{"formula": "RuTlF₆", "sg": "R-3m", "case": "(11-20)-oriented surface, 3.8 Å film", "xc": "SevenNet-0 (machine-learned potential)", "surface energy γ [J m-2]": 0.09}
{"formula": "V₅Si", "sg": "Cmmm", "case": "(010)-oriented surface, 6.1 Å film", "xc": "r2SCAN+D3(BJ)-ATM", "surface energy γ [J m-2]": 3.45}
{"formula": "LaYBi", "sg": "I4/mmm", "case": "(001) surface, 8.9 Å film", "xc": "SOGGA", "remark": "doubtful: it includes the strain energy of another functional's geometry", "surface energy γ [J m-2]": 0.84}
{"formula": "Hf₅TaRu₆", "sg": "Immm", "case": "(001)-oriented surface, 13.6 Å film", "xc": "r²SCAN", "surface energy γ [J m-2]": 2.26}
{"formula": "Na₄GaI₅", "sg": "C2/m", "case": "(100)-oriented surface, 6.6 Å film", "xc": "MS1", "remark": "doubtful: it includes the strain energy of another functional's geometry", "surface energy γ [J m-2]": 0.28}
{"formula": "Hf₄VC₅", "sg": "I4/mmm", "case": "(110)-oriented surface, 9.1 Å film", "xc": "vdW-DF3-opt2", "remark": "doubtful: it includes the strain energy of another functional's geometry", "surface energy γ [J m-2]": 1.82}
{"formula": "Sr₂SnO₄", "sg": "Cmce", "case": "(110)-oriented surface, 5.2 Å film", "xc": "WC", "surface energy γ [J m-2]": 1.17}
{"formula": "Sc₃RuPt₂", "sg": "P4/mmm", "case": "(110)-oriented surface, 9.3 Å film", "xc": "r²SCAN", "surface energy γ [J m-2]": 1.67}
{"formula": "CrAlF₆", "sg": "R-3", "case": "(11-20)-oriented surface, 5.0 Å film", "xc": "LDA", "remark": "doubtful: it includes the strain energy of another functional's geometry", "surface energy γ [J m-2]": 1.12}
{"formula": "Sc₂Zn", "sg": "Pnma", "case": "(100)-oriented surface, 12.3 Å film", "xc": "r²SCAN", "surface energy γ [J m-2]": 1.57}
{"formula": "CrCo₃", "sg": "P6₃/mmc", "case": "(0001)-oriented surface, 7.8 Å film", "xc": "LDA", "remark": "doubtful: it includes the strain energy of another functional's geometry", "surface energy γ [J m-2]": 3.26}
{"formula": "CdGa₄Bi₄S", "sg": "R3m", "case": "(010)-oriented surface, 8.9 Å film", "xc": "HSE06", "remark": "doubtful: it includes the strain energy of another functional's geometry", "surface energy γ [J m-2]": 0.32}